{"formula": "Ca2AgIn8", "sg": "P4/mmm", "xc": "DFT (PBEsol)", "density of states within about 0.4 eV of the Fermi level [states/eV per atom]": 0.437}
{"formula": "Mo2FeB2 (molybdenum iron boride)", "sg": "P4/mbm", "case": "point defect Ru_Fe, on 1 of 6 sublattice sites", "xc": "DFT (PBEsol)", "density of states within about 0.4 eV of the Fermi level [states/eV per atom]": 0.573, "spin polarisation near the Fermi level [%]": -17.65, "net spin moment of the cell [μB]": 9.631, "largest spin moment on one atom [μB]": 1.711}
{"formula": "Hf4ZrC2N3", "sg": "I4mm", "case": "point defect V_Zr×, periodic cell with 50 atoms", "xc": "hybrid DFT (HSE06)", "density of states within about 0.4 eV of the Fermi level [states/eV per atom]": 0.196}
{"formula": "VHf3TaS10", "sg": "P3m1", "xc": "DFT (LDA)", "density of states within about 0.4 eV of the Fermi level [states/eV per atom]": 0.331, "spin polarisation near the Fermi level [%]": 40.76, "largest spin moment on one atom [μB]": 1.107}
{"formula": "Mo3SnS4Se4", "sg": "P3m1", "case": "As substituting for S (site 2 of 4), 1 in 12", "xc": "DFT (LDA)", "density of states within about 0.4 eV of the Fermi level [states/eV per atom]": 0.233}
{"formula": "Au3Ag", "sg": "Pmm2", "case": "point defect Au_Ag×, periodic cell with 32 atoms", "xc": "DFT (LDA)", "density of states within about 0.4 eV of the Fermi level [states/eV per atom]": 0.283}
{"formula": "MgRu2Al3", "sg": "P4/mmm", "case": "point defect Pb_Mg, on 1 of 9 sublattice sites", "xc": "hybrid DFT (HSE06)", "density of states within about 0.4 eV of the Fermi level [states/eV per atom]": 0.174}
{"formula": "Sr2Ni4Ga3Sn", "sg": "C222", "case": "point defect Zn_Ni (site 2 of 3), on 1 of 12 sublattice sites", "xc": "DFT (PBEsol)", "density of states within about 0.4 eV of the Fermi level [states/eV per atom]": 0.593}